DFT results

1 ML H(fcc)/Ru(0001), surface Ru atom (bonded to 3 H and 9 Ru, and to Al of the adsorbate; 0.1 Å above the adsorbate-free surface's top heavy atom) beside intact adsorbed AlCl3, surface coverage 0.99 nm⁻² | RPBE ΔSCF on r2SCAN+rVV10 geometries (remark: its lab check passed, but had no case like this) | core-level Ru 3d5/2 binding energy (from the Fermi level, calibrated to one measured line): 279.78 eV | core-level Ru 3d5/2 binding-energy shift (relative to the substrate's own line): -0.21 eV